Computed values

When Al1 Ir1 La1 in Pnma is calculated with r2SCAN meta-GGA, the shortest Ir–Al bond length is 2.52 Å and the shortest La–Ir bond length is 2.95 Å.
We ran r2SCAN+rVV10 on Ag1 As1 Se2 in R-3 and found that its shortest As–Se bond length is 2.39 Å and its shortest Ag–Se bond length is 2.68 Å.
When Ac2 Mo1 O8 Sb1 in P-1 is calculated with r2SCAN+U, the shortest Mo–O bond length is 1.88 Å, the shortest Sb–O bond length is 1.94 Å and the shortest Ac–O bond length is 2.42 Å.
When I6 Mn1 Pa1 in C2/m is calculated with r2SCAN+U+rVV10, the shortest Mn–I bond length is 2.90 Å and the shortest Pa–I bond length is 2.99 Å.
We ran r2SCAN meta-GGA on ScMgSn in P4/nmm and found that its shortest Sc–Sn bond length is 2.93 Å and its shortest Mg–Sn bond length is 2.96 Å.
When Co1 La2 O5 in Pnma is calculated with r2SCAN+U, the shortest Co–O bond length is 1.75 Å and the shortest La–O bond length is 2.34 Å.
When ordered Zr0.5Ti0.5Ga in P4/mmm is calculated with r2SCAN meta-GGA, the shortest Ti–Ga bond length is 2.89 Å and the shortest Zr–Ga bond length is 2.89 Å.
When Ir1 Sn1 Tc1 Ti1 in F-43m is calculated with r2SCAN meta-GGA, the shortest Tc–Sn bond length is 2.73 Å, the shortest Ti–Ir bond length is 2.73 Å and the shortest Ti–Tc bond length is 2.73 Å.